Compound, Symmetry, System, Theory, Remark, Result
BiTeI, #156, "sheet, 3 layers thick", HSE06@PBE, doubtful, ionization potential 5.11 eV
ordered In0.5Ga0.5Se0.5Te0.5, -, sheet, revTPSS, doubtful, ionization potential 5.12 eV
InGaSe2, R3m, "sheet, 4 layers", PBEsol+D3(BJ), doubtful, conduction band minimum below the vacuum level 5.08 eV
LiMg2Ga, #225, "neutral Li vacancy (V_{Li}), vs. pure elements, 32 atoms/cell", LDA, -, energy of formation 0.08 eV
CaCl2, -, "(001) film, around 10 angstroms thick, outermost calcium swapped out for magnesium", HSE06@PBE, -, ionization potential 8.52 eV
Rb4HCl3, #123, "(110) facet, d_slab = 16.2 Å", PBE, -, ionization potential 3.93 eV
ordered Zn0.5Cd0.5S0.75Se0.25, #8, -, GLLB-SC, -, harmonic mean of the directional hole effective masses 0.442 mₑ
ordered Si0.75Ge0.25C, #215, -, PBE, -, highest Gamma-point phonon wavenumber of the calculated cell 789.1 cm⁻¹; enthalpy of mixing ΔH_mix from the F-43m end members SiC and GeC 6.701 meV/atom